Task: estimate the DFT (r2SCAN) result for thiospinel CoNi2S4.
Answer: formation energy -0.49 eV per atom

Q: What does hybrid DFT (HSE06) give for Sc7HfV7O32C (Fmm2)?
A: The formation energy is -2.91 eV per atom.

Q: What does DFT (r2SCAN) give for GaRhTi6 (F4_132)?
A: The formation energy is -0.42 eV per atom.

Task: estimate the r2SCAN+rVV10 result for Be2HfZrTe2 (P21/m).
Answer: formation energy -0.71 eV per atom